Calculated properties

a Ga vacancy with added 2 H near the interface of amorphous SiO2 on amorphous InGaZnO4, 2.6 Å into the amorphous InGaZnO4 from interface 1
functional: HISS
remark: one site in one model; the defect moves or rebonds away from this site; includes a wider rearrangement of the stack; an unsure charge correction; not checked against measurements
binding energy of 2 H relative to free atoms (positive = bound), in charge state +3 before and after: 9.33 eV
total detachment energy of 2 H to free atoms, Fermi level at the valence band edge of amorphous InGaZnO4: 11.14 eV

O vacancy with 2 added H atoms near the amorphous Al2O3/amorphous InGaZnO4 interface, distance from interface 1 into the amorphous Al2O3: 5.1 Å
functional: HISS
remark: one site in one model; a nearby site is lower; a lower state of another sort isn't counted; a lower structure may be missing; the passivant doesn't stay bonded at the defect; not checked against measurements
total detachment energy of 2 H to free atoms, Fermi level at the valence band edge of amorphous InGaZnO4: 11.08 eV
total binding energy with respect to 2 isolated H atoms (positive = stable), Fermi level at the middle of the a-InGaZnO4 band gap: 7.53 eV

O vacancy with 2 added H atoms near the amorphous Al2O3/amorphous InGaZn4O7 interface, distance from interface 1 into the amorphous InGaZn4O7: 2.2 Å
functional: r2SCAN
remark: one site in one model; a lower structure may be missing; the passivant doesn't stay bonded at the defect; includes a wider rearrangement of the stack; not checked against measurements
total detachment energy of 2 H to free atoms, Fermi level at the valence band edge of amorphous InGaZn4O7: 7.70 eV
total binding energy with respect to 2 isolated H atoms (positive = stable), Fermi level at the middle of the a-InGaZn4O7 band gap: 6.38 eV

O vacancy with 2 added H atoms near the amorphous HfO2/amorphous InGa3Zn2O8 interface, distance from interface 1 into the amorphous HfO2: 1.0 Å
functional: r2SCAN
remark: one site in one model; includes a wider rearrangement of the stack; a lower structure may be missing; not checked against measurements
binding energy of 2 H relative to free atoms (positive = bound), in charge state +2 before and after: 4.69 eV